First-principles data

RbSe (P31m, no. 157), Bi atom occupying a Se lattice site (Bi_Se) (site 2 of 2), 1 in 18 | PBEsol+SOC | net μ_spin per cell 1.022 μ_B | maximum spin magnetic moment on a single atom 0.283 μ_B | max. abs. orbital moment on a single atom 0.265 μ_B
InGaSTe, sheet | r2SCAN+D4 (remark: doubtful) | valence band maximum below the vacuum level 6.3 eV